First-principles data

monoclinic HfO2 (P21/c), F on O's site next to Lu on Hf's site, in its lowest form at each charge | DD-r2SCAN (remark: not checked against measurements) | V_rel (q = 0) 4.8 Å3 | formation energy sensitivity to equibiaxial tensile strain in the (001) plane for the defect with charge 0, ∂E_form/∂ε -81 meV/% | ∂E_form/∂ε for [100] uniaxial loading with free lateral relaxation, tensile strain positive, charge 0 -36 meV/%
α-quartz silicon dioxide (P3_221, No. 154), (Ga_Si + C_O) complex, lowest-energy configuration for each charge state | DD-r2SCAN (remark: the pair may not be bound; depends on the cell's size; not checked against measurements) | relaxation volume ΔV_rel of the -2 charge state, Fermi energy at the valence band edge 0.6 Å3 | ΔV_rel (q = -2, EF = EC) -40.7 Å3
AlN (aluminum nitride), (Li_Al + Ca_Al) complex, lowest-energy configuration for each charge state | r2SCAN (remark: not checked against measurements) | V_rel (q = 0) 13.8 Å3 | formation energy sensitivity to equibiaxial tensile strain in the (001) plane for the defect with charge 0, ∂E_form/∂ε -245 meV/% | strain sensitivity of the defect formation energy under [100] uniaxial tensile stress, signed minimum over orientations (q = 0) -159 meV/% | dE_f/dε for uniaxial stress ∥ [100] (ε > 0 in tension, q = 0, max. over orientations) 34 meV/%
beta-Ga2O3 (C2/m), Fe on Ga's site next to Hf on Ga's site, in its lowest form at each charge | HSE06 (remark: not checked against measurements) | relaxation volume ΔV_rel of the +1 charge state, Fermi energy at the valence band edge 9.7 Å3 | ΔV_rel (q = +1, EF = EC) 17.1 Å3
α-aluminum oxide, (Zn_Al + F_O) complex, lowest-energy configuration for each charge state | DD-r2SCAN (remark: not checked against measurements) | relaxation volume ΔV_rel of the -2 charge state, Fermi energy at the valence band edge 11.5 Å3 | ΔV_rel (q = -2, EF = EC) -4.6 Å3 | dE_f/dε_∥ ((001) biaxial strain, tension positive, charge state -2, EF = E_VBM) -531 meV/% | strain derivative of the defect formation energy for uniaxial stress along [100] (tensile strain positive), charge state -2, EF at the VBM, minimum over defect orientations -226 meV/% | max. dE_f/dε over orientations (uniaxial stress ∥ [100], tensile ε > 0, q = -2, EF = E_VBM) -167 meV/%
4H-silicon carbide, (v_Si + Ti_Si) complex, lowest-energy configuration for each charge state | DD-r2SCAN (remark: not checked against measurements) | relaxation volume ΔV_rel of the -3 charge state, Fermi energy at the valence band edge 8.7 Å3 | ΔV_rel (q = -3, EF = EC) 7.2 Å3 | dE_f/dε_∥ ((001) biaxial strain, tension positive, charge state -3, EF = E_VBM) -239 meV/% | strain derivative of the defect formation energy for uniaxial stress along [100] (tensile strain positive), charge state -3, EF at the VBM, minimum over defect orientations -117 meV/% | max. dE_f/dε over orientations (uniaxial stress ∥ [100], tensile ε > 0, q = -3, EF = E_VBM) -75 meV/%
diamond-cubic Ge (Fd-3m), Si on Ge's site next to interstitial F, in its lowest form at each charge | r2SCAN | relaxation volume ΔV_rel of the +1 charge state, Fermi energy at the valence band edge 15.5 Å3 | ΔV_rel (q = +1, EF = EC) 22.9 Å3 | dE_f/dε_∥ ((001) biaxial strain, tension positive, charge state +1, EF = E_VBM) -90 meV/% | strain derivative of the defect formation energy for uniaxial stress along [110] (tensile strain positive), charge state +1, EF at the VBM, minimum over defect orientations -84 meV/% | max. dE_f/dε over orientations (uniaxial stress ∥ [110], tensile ε > 0, q = +1, EF = E_VBM) -4 meV/%
GaN (gallium(III) nitride), (Mg_Ga + Ca_Ga) complex, lowest-energy configuration for each charge state | HSE06 (remark: not checked against measurements) | relaxation volume ΔV_rel of the -1 charge state, Fermi energy at the valence band edge 13.9 Å3 | ΔV_rel (q = -1, EF = EC) 7.8 Å3 | dE_f/dε_∥ ((001) biaxial strain, tension positive, charge state -1, EF = E_VBM) -305 meV/% | strain sensitivity of the charged-state formation energy at the VBM, q = -1, uniaxial tensile stress along [100], signed per unit tensile strain -104 meV/%